Task: estimate the r²SCAN+rVV10 result for Ba2CuO2Br2 (I4/mmm, No. 139).
Answer: crystal elongation from the Wulff construction 1, relative area of the most exposed facet family in the Wulff construction 50 %, weighted surface energy γ̄ (Wulff shape) 0.36 J/m^2, 5 nm particle formation energy -2.119 eV per atom and {001} Wulff area fraction 50.3 %

Q: What does r²SCAN+rVV10 give for Cs2Hg3Se4 (cesium mercury selenide) (Ibam, No. 72) (remark: with most of the surface rearranged)?
A: The crystal elongation from the Wulff construction is 1.119, the flatness of the equilibrium crystal shape is 1.16, the relative area of the most exposed facet family in the Wulff construction is 43 %, the weighted surface energy γ̄ (Wulff shape) is 0.31 J/m^2, the 5 nm particle formation energy is -0.674 eV per atom and the Wulff shape sphericity Ψ is 0.94.

Q: What does r2SCAN give for intermetallic Fe5Ga3 (Cmmm, No. 65)?
A: The crystal elongation from the Wulff construction is 1.06, the flatness of the equilibrium crystal shape is 1.018, the relative area of the most exposed facet family in the Wulff construction is 61 %, the weighted surface energy γ̄ (Wulff shape) is 1.59 J/m^2, the 5 nm particle formation energy is 0.070 eV per atom and the Wulff shape sphericity Ψ is 0.93.

Q: What does r²SCAN+rVV10 give for intermetallic Eu3Tl2 (C2/c, No. 15)?
A: The crystal elongation from the Wulff construction is 1.16, the flatness of the equilibrium crystal shape is 1.01, the relative area of the most exposed facet family in the Wulff construction is 25 %, the weighted surface energy γ̄ (Wulff shape) is 0.766 J/m^2, the 5 nm particle formation energy is -0.258 eV per atom and the Wulff shape sphericity Ψ is 0.95.

Task: estimate the r2SCAN result for Ce3PuO8 (cerium plutonium oxide) (Cmmm, No. 65).
Answer: crystal elongation from the Wulff construction 1, flatness of the equilibrium crystal shape 1.01, relative area of the most exposed facet family in the Wulff construction 51 %, weighted surface energy γ̄ (Wulff shape) 0.847 J/m^2, 5 nm particle formation energy -3.582 eV per atom and Wulff shape sphericity Ψ 0.85

Q: What does r²SCAN+rVV10 give for CaF (calcium fluoride) (P4/nmm, No. 129)?
A: The crystal elongation from the Wulff construction is 1.06, the flatness of the equilibrium crystal shape is 1, the weighted surface energy γ̄ (Wulff shape) is 0.57 J/m^2, the 5 nm particle formation energy is -3.070 eV per atom and the Wulff shape sphericity Ψ is 0.89.

Task: estimate the r2SCAN result for fct FePt.
Answer: crystal elongation from the Wulff construction 1.02, flatness of the equilibrium crystal shape 1, weighted surface energy γ̄ (Wulff shape) 1.963 J/m^2, 5 nm particle formation energy -0.118 eV per atom and Wulff shape sphericity Ψ 0.92

Task: estimate the r²SCAN+rVV10 result for ordered ZnSe0.75S0.25 (P-43m, No. 215).
Answer: crystal elongation from the Wulff construction 1, flatness of the equilibrium crystal shape 1, relative area of the most exposed facet family in the Wulff construction 99 %, weighted surface energy γ̄ (Wulff shape) 0.58 J/m^2, 5 nm particle formation energy -0.754 eV per atom and Wulff shape sphericity Ψ 0.909

Task: estimate the r2SCAN result for zircon ScVO4.
Answer: crystal elongation from the Wulff construction 1.28, flatness of the equilibrium crystal shape 1, relative area of the most exposed facet family in the Wulff construction 46 %, weighted surface energy γ̄ (Wulff shape) 0.746 J/m^2, 5 nm particle formation energy -3.065 eV per atom and Wulff shape sphericity Ψ 0.90

Q: What does r²SCAN+rVV10 give for TbAgAl3 (I-4m2)?
A: The crystal elongation from the Wulff construction is 1, the flatness of the equilibrium crystal shape is 1.01, the relative area of the most exposed facet family in the Wulff construction is 45 %, the weighted surface energy γ̄ (Wulff shape) is 1.44 J/m^2, the 5 nm particle formation energy is -0.168 eV per atom and the Wulff shape sphericity Ψ is 0.95.

Q: What does r2SCAN give for intermetallic Mn5FeCo6 (Cmmm, No. 65)?
A: The crystal elongation from the Wulff construction is 1.005, the flatness of the equilibrium crystal shape is 1, the weighted surface energy γ̄ (Wulff shape) is 2.42 J/m^2, the 5 nm particle formation energy is 0.077 eV per atom and the Wulff shape sphericity Ψ is 0.97.

Q: What does r²SCAN+rVV10 give for Pt3In2Sb (platinum indium antimonide) (Cmcm, No. 63)?
A: The crystal elongation from the Wulff construction is 1.34, the flatness of the equilibrium crystal shape is 1.01, the weighted surface energy γ̄ (Wulff shape) is 1.356 J/m^2, the 5 nm particle formation energy is -0.370 eV per atom and the Wulff shape sphericity Ψ is 0.94.

Q: What does r2SCAN give for TiNb3C4 (titanium niobium carbide) (Cmmm, No. 65)?
A: The crystal elongation from the Wulff construction is 1, the flatness of the equilibrium crystal shape is 1.05, the weighted surface energy γ̄ (Wulff shape) is 1.61 J/m^2, the 5 nm particle formation energy is -0.580 eV per atom and the Wulff shape sphericity Ψ is 0.81.

Q: What does r²SCAN+rVV10 give for FeB-type ZrSi?
A: The crystal elongation from the Wulff construction is 1.1, the flatness of the equilibrium crystal shape is 1.06, the relative area of the most exposed facet family in the Wulff construction is 34 %, the weighted surface energy γ̄ (Wulff shape) is 2.006 J/m^2, the 5 nm particle formation energy is -0.718 eV per atom and the Wulff shape sphericity Ψ is 0.93.

Q: What does r2SCAN give for intermetallic Gd2NiRh (Pmc2_1, No. 26)?
A: The crystal elongation from the Wulff construction is 1.07, the flatness of the equilibrium crystal shape is 1.04, the relative area of the most exposed facet family in the Wulff construction is 27.9 %, the weighted surface energy γ̄ (Wulff shape) is 1.22 J/m^2, the 5 nm particle formation energy is -0.341 eV per atom and the Wulff shape sphericity Ψ is 0.95.

Q: What does r²SCAN+rVV10 give for intermetallic MgGa2Al (Pnma, No. 62)?
A: The crystal elongation from the Wulff construction is 1.1, the flatness of the equilibrium crystal shape is 1.11, the relative area of the most exposed facet family in the Wulff construction is 36 %, the weighted surface energy γ̄ (Wulff shape) is 0.82 J/m^2, the 5 nm particle formation energy is 0.056 eV per atom and the Wulff shape sphericity Ψ is 0.94.

Task: estimate the r2SCAN result for LiCa2FeN2 (lithium calcium iron nitride) (P4_2/mnm, No. 136).
Answer: crystal elongation from the Wulff construction 1, flatness of the equilibrium crystal shape 1.1, weighted surface energy γ̄ (Wulff shape) 1.043 J/m^2 and 5 nm particle formation energy -0.627 eV per atom

Task: estimate the r2SCAN result for intermetallic ZrMn4Ni15 (P4/mmm, No. 123).
Answer: crystal elongation from the Wulff construction 1, flatness of the equilibrium crystal shape 1.06, weighted surface energy γ̄ (Wulff shape) 2.246 J/m^2, 5 nm particle formation energy -0.023 eV per atom and Wulff shape sphericity Ψ 0.95

Q: What does r2SCAN give for Hf5IrSb2 (hafnium iridium antimonide) (I4/mcm, No. 140)?
A: The crystal elongation from the Wulff construction is 1.14, the flatness of the equilibrium crystal shape is 1, the relative area of the most exposed facet family in the Wulff construction is 43 %, the weighted surface energy γ̄ (Wulff shape) is 1.458 J/m^2, the 5 nm particle formation energy is -0.428 eV per atom and the Wulff shape sphericity Ψ is 0.96.

Task: estimate the r²SCAN+rVV10 result for ZnP4 (P41212).
Answer: crystal elongation from the Wulff construction 1.09, flatness of the equilibrium crystal shape 1, relative area of the most exposed facet family in the Wulff construction 40 %, weighted surface energy γ̄ (Wulff shape) 0.80 J/m^2 and 5 nm particle formation energy -0.036 eV per atom

Q: What does r²SCAN+U give for MnSiF6 (R-3, No. 148)?
A: The crystal elongation from the Wulff construction is 1.081, the flatness of the equilibrium crystal shape is 1, the relative area of the most exposed facet family in the Wulff construction is 99 %, the weighted surface energy γ̄ (Wulff shape) is 0.41 J/m^2, the 5 nm particle formation energy is -3.239 eV per atom and the Wulff shape sphericity Ψ is 0.81.

Task: estimate the r²SCAN+rVV10 result for intermetallic LaMgGa4 (P6/mmm, No. 191).
Answer: crystal elongation from the Wulff construction 1, flatness of the equilibrium crystal shape 1.13, relative area of the most exposed facet family in the Wulff construction 47 %, weighted surface energy γ̄ (Wulff shape) 1.042 J/m^2, 5 nm particle formation energy -0.342 eV per atom and Wulff shape sphericity Ψ 0.97

Q: What does r2SCAN give for Ba3Sc2O7 (barium scandium oxide) (I4/mmm, No. 139) (remark: with most of the surface rearranged)?
A: The crystal elongation from the Wulff construction is 1, the flatness of the equilibrium crystal shape is 1.12, the weighted surface energy γ̄ (Wulff shape) is 0.593 J/m^2, the 5 nm particle formation energy is -2.942 eV per atom and the Wulff shape sphericity Ψ is 0.87.

Task: estimate the r2SCAN result for LaYO2 (R-3m) (remark: with most of the surface rearranged).
Answer: crystal elongation from the Wulff construction 1.25, flatness of the equilibrium crystal shape 1, relative area of the most exposed facet family in the Wulff construction 42 %, weighted surface energy γ̄ (Wulff shape) 0.80 J/m^2, 5 nm particle formation energy -2.933 eV per atom and Wulff shape sphericity Ψ 0.94

Q: What does r²SCAN+rVV10 give for CoSnAs (cobalt tin arsenide) (P2_1/c, No. 14)?
A: The crystal elongation from the Wulff construction is 1.13, the flatness of the equilibrium crystal shape is 1.097, the relative area of the most exposed facet family in the Wulff construction is 28 %, the weighted surface energy γ̄ (Wulff shape) is 1.14 J/m^2, the 5 nm particle formation energy is 0.059 eV per atom and the Wulff shape sphericity Ψ is 0.92.

Task: estimate the r2SCAN result for intermetallic Zr2Zn (I4/mmm, No. 139).
Answer: crystal elongation from the Wulff construction 1, flatness of the equilibrium crystal shape 1.06, relative area of the most exposed facet family in the Wulff construction 31 %, weighted surface energy γ̄ (Wulff shape) 1.72 J/m^2, 5 nm particle formation energy 0.075 eV per atom and Wulff shape sphericity Ψ 0.97

Q: What does r²SCAN+D4 give for 1T-SiTe2 (P-3m1, No. 164)?
A: The crystal elongation from the Wulff construction is 1.03, the flatness of the equilibrium crystal shape is 1, the relative area of the most exposed facet family in the Wulff construction is 60 %, the weighted surface energy γ̄ (Wulff shape) is 0.13 J/m^2, the 5 nm particle formation energy is 0.075 eV per atom and the Wulff shape sphericity Ψ is 0.89.

Task: estimate the r2SCAN result for Zr2N (zirconium nitride) (P4_2/mnm, No. 136).
Answer: crystal elongation from the Wulff construction 1.05, flatness of the equilibrium crystal shape 1, relative area of the most exposed facet family in the Wulff construction 43 %, weighted surface energy γ̄ (Wulff shape) 2.07 J/m^2, 5 nm particle formation energy -1.118 eV per atom and Wulff shape sphericity Ψ 0.95

Q: What does r2SCAN give for Ti4NbC4 (titanium niobium carbide) (I4/m, No. 87)?
A: The crystal elongation from the Wulff construction is 1, the flatness of the equilibrium crystal shape is 1.12, the relative area of the most exposed facet family in the Wulff construction is 63 %, the weighted surface energy γ̄ (Wulff shape) is 2.01 J/m^2, the 5 nm particle formation energy is -0.670 eV per atom and the Wulff shape sphericity Ψ is 0.81.

Q: What does r²SCAN+rVV10 give for 1T-VS2 (P-3m1)?
A: The crystal elongation from the Wulff construction is 1, the flatness of the equilibrium crystal shape is 2.18, the relative area of the most exposed facet family in the Wulff construction is 40 %, the weighted surface energy γ̄ (Wulff shape) is 0.35 J/m^2, the 5 nm particle formation energy is -0.983 eV per atom and the Wulff shape sphericity Ψ is 0.85.

Task: estimate the r²SCAN+rVV10 result for PbLa5Te4 (I4/m).
Answer: crystal elongation from the Wulff construction 1, flatness of the equilibrium crystal shape 1.001, weighted surface energy γ̄ (Wulff shape) 0.64 J/m^2, 5 nm particle formation energy -1.480 eV per atom and Wulff shape sphericity Ψ 0.82

Task: estimate the r²SCAN+rVV10 result for SrEu2Zn (P4/mmm).
Answer: crystal elongation from the Wulff construction 1, flatness of the equilibrium crystal shape 1.15, relative area of the most exposed facet family in the Wulff construction 22 %, weighted surface energy γ̄ (Wulff shape) 0.624 J/m^2, 5 nm particle formation energy 0.057 eV per atom and Wulff shape sphericity Ψ 0.95